Simulation summary

LDA run on ZrSnO4 (P21/c, No. 14) finished: volume = 11.1 Å³ per atom
PBE run on Na3LiCl4 (Pm-3m) finished: volume = 21.9 Å³ per atom